First-principles data

HSE06 (partly with r²SCAN force constants) + T-matrix and Boltzmann transport gives a substitutional chromium impurity at the zinc site in ZnO (1 × 10^20 defects per cm^3, each with charge +1 and 3 unpaired electrons, no phonon scattering by free carriers) (remark: the same calculation in r2SCAN missed its lab check on dopants that give free carriers; leaves out scattering by the defect's spin or reorientation; the longest shear waves are probably too slow) an average inverse relaxation time for phonon-defect scattering at 0.5 THz (mass term only) of 0.00045 ns⁻¹ and an average inverse relaxation time for phonon-defect scattering at 1 THz (mass term only) of 0.0068 ns⁻¹.

r²SCAN with semicore states gives an O atom (bonded to 3 In and 1 Ga at 1.93 to 2.29 Å) in amorphous In-Ga oxide (In:Ga = 3:1) (defect-free, quenched sample 5) (remark: such values missed their lab check; a learned potential made the glass) a ¹⁷O quadrupolar coupling constant C_Q of 1.75 MHz.

HSE06 hybrid DFT predicts that Ge on Ga's site with added H near the interface of Si3N4 on the polar faces of GaN (at a depth of 3.2 Å in GaN, measured from interface 1 between its Ga face (0001) and Si3N4) (remark: one site in one model; the passivant doesn't stay bonded at the defect; not checked against measurements) has an energy of reaction for passivation, with the atomic chemical potential fixed by H2 molecules and EF at the centre of the GaN band gap (negative if energy is released) of 0.70 eV.

optB88-vdW//rev-vdW-DF2 gives CH3CCH adsorbed on the Al/Cu-terminated (001) surface of η2-CuAl, indexed with b < c < a (remark: the same calculation in rev-vdW-DF2 missed its lab check) an adsorbate binding energy (negative = attractive) of -2.07 eV and a formation energy with CH4(g) and H2(g) as reference states of 2.70 eV.

PBEsol (partly with r²SCAN force constants) + T-matrix gives a zinc interstitial defect in β-Si3N4 (charge state +2) (remark: not checked against measurements; the defect's scattering is probably a little low; a charged defect's resonance can depend on the cell's size; this method makes the pure crystal's conductivity far too high; rough, as an atom is too loosely held to be harmonic) a ν_res, lowest resonant scattering frequency of phonons, sharp or broad, from phase shifts of 1.3 THz.

LAK on r²SCAN geometries gives an O atom (bonded to 1 In and 3 Zn; 2.99 Å from the defect) at an O vacancy (charge +2; the missing O was bonded to 2 In and 2 Zn; nearest metals Zn at 2.2 Å, In at 2.5 Å, Zn at 2.6 Å, In at 2.6 Å and Zn at 3.3 Å) in amorphous oxide of In and Zn in the atomic ratio 1:2 (remark: such values missed their lab check; a learned potential made the glass) a ¹⁷O quadrupolar coupling constant C_Q of 2.81 MHz.

r²SCAN+rVV10 gives one H2O molecule in a-GeSe (lowest-energy solute site in one amorphous cell, centred 2.83 Å from the nearest atom of the solute-free host, minimum solute–host separation r(H–Se) = 2.36 Å) (remark: not checked against measurements; a learned potential made the glass) a binding energy of the dissolved species in the host (free gas as zero, negative if bound) of -0.54 eV and a solution-energy zero-point correction ΔE_ZPE of 0.07 eV.

r²SCAN ΔSCF on r²SCAN+rVV10 geometries gives a Ta atom (bonded to 5 Cl, and to O of the surface) of intact adsorbed TaCl5 on bare monoclinic HfO2(001) (coverage 0.95 per nm²) (remark: its lab check passed, but had no case like this; the surface is metastable, as it has a lower form; its calibration, in a metal, may not carry over; at best metastable, as a reacted form is lower; less sure for a transition metal in a compound) a Ta 4f7/2 core ionization energy (relative to the vacuum level of the surface with no adsorbate, calibrated using one experimental peak) of 32.51 eV.

rev-vdW-DF2 predicts that the band of the symmetric C-H stretch of CH3 bonded to C (mixed with the symmetric C-H stretch of CH2 bonded to two C; one mode per cell) at the reacting site before the step O-H* + O-Si(nPr)Cl2* → (O)2Si(nPr)Cl* + HCl (earlier: Si(nPr)Cl3 binds at O-H and loses Cl as HCl) on amorphous SiO2 with 4.1 OH/nm² (cell area 1.5 nm²) (remark: such values missed their lab check in r2SCAN+rVV10; one small patch, and a learned potential made the glass) has a harmonic wavenumber of 2944 1/cm.

optB88-vdW//rev-vdW-DF2 gives loss of one Cl atom from adsorbed SiCl3N(CH3)2 to the surface, forming SiCl2N(CH3)2* and Cl*, on Si-terminated Mo5Si3(110) (remark: the same calculation in rev-vdW-DF2 missed its lab check; the saddle is mainly another motion than the bond's breaking) an activation energy (Ea) relative to the adsorbed reactant state of 0.53 eV and an apparent activation energy relative to the gas-phase reactant of -0.19 eV.

r2SCAN meta-GGA gives V_O near the interface of nitrided SiO2 on Si(001) (2-coordinated site (all Si) in amorphous SiO2, 1.1 Å away from interface 1) (remark: one site in one model; shallow levels aren't counted) a stable charge state throughout the Si band gap of 0.00 e.

HSE06+rVV10 on r²SCAN+rVV10 geometries gives one Hf atom on suspended single-layer 1H-MoSe2 with two adjacent Se2 double vacancies, each an empty column (remark: the same calculation in r2SCAN+rVV10 missed its lab check) a relative energy of the permeation transition state (reference: isolated atom) of -5.82 eV and a ΔETS for passing through the sheet (ref. adatom on pristine sheet) of -3.61 eV.

LAK on r²SCAN geometries gives a Ga atom (bonded to 4 O at 1.83 to 1.89 Å) (the lower in coupling of 2 such) in amorphous phase of In-Ga-Zn-O with 1:4:1 cation stoichiometry (melt-quench model no. 4, without defects) (remark: such values missed their lab check; a learned potential made the glass) a ⁷¹Ga quadrupolar coupling constant C_Q of 12.0 MHz.

PBEsol on HSE06 geometries gives a defect pair of a substitutional fluorine impurity at the oxygen site and a substitutional carbon impurity at the oxygen site in alpha-Al2O3 (charge +1, spin 1, about C1 symmetry, nucleus: Al with 5 O at 1.82 to 2.09 Å and 1 C at 2.10 Å, 2.1 Å from the atom with the most spin) (remark: the ground state is unsure; the isotropic part lacks core polarization) an isotropic component of the aluminum-27 hyperfine interaction of 32.5 MHz and a ²⁷Al anisotropic hyperfine constant b (A∥ = a + 2b) of 5.14 MHz.

ωB97M-V/SMD//B3LYP-D4 predicts that the second transition state in the aqueous oxidation of the Si-H bond of Si(SiH3)2(OH)-H (a cluster model of silicon) by ClO⁻ (3 further explicit waters, etchant at 1 mol/L, multistep oxidation; at this point: H-O forms, Si-H breaks and O-Cl breaks) has a Wiberg bond index of the Si–H bond to the leaving group of 0.62, an intrinsic atomic orbital partial charge on the central silicon atom of 0.87 e and a q_IAO(leaving H) of -0.15 e.

DD-PBE0 on r²SCAN geometries predicts that interstitial Sb in amorphous SiBCN containing 8% H (charge state 0, averaged over cells) (remark: not checked against measurements; the glass is a bond-switching model; charge or spin leaves the guest in some cells; the guest binds to a flaw of the glass in some cells; may be too low, as a lower state was found) has a migration barrier over 10 Å from the lowest-energy site of 2.56 eV.